| formula | space group | functional | remark | alloy formation enthalpy from the P4mm parent compounds PdNiSn2 and PtNiSn2 [meV atom⁻¹] |
|---|---|---|---|---|
| Pd3PtNi4Sn8 | No. 107 | r²SCAN | doubtful: the cell and its end members may not have kept one structure | -0.080 |